Simulation summary

compound & symmetry & system & functional & remark & ¹¹B isotropic HFCC [MHz] & ¹¹B anisotropic hyperfine constant b (A∥ = a + 2b) [MHz] \\
\hline
BN & F$\bar{4}$3m & beryllium on the boron site paired with beryllium on the boron site, charge -1, spin 1/2, about C2v symmetry, nucleus: B with 4 N at 1.53 to 1.57 Å, 2.95 Å from the atom with the most spin, mean of 4 alike & HSE06 & in a test radical the isotropic part was over 25% off the all-electron value & -5.38 & 0.58 \\